At the DFT (PBEsol) level, the Si impurity on the (111) surface of Cu [Fm-3m] (unreconstructed, with the A step (close-packed, with a square microfacet), on the vicinal (557) surface with terraces 12.4 Å wide, one Si per 7.6 Å of step, with Si attached to the step as an adatom) shows a z − z(unrelaxed step edge) of -0.24 Å, a signed horizontal distance from the ideal, unrelaxed step edge (downhill positive) of 1.96 Å and a minimum Si-Cu distance of 2.33 Å.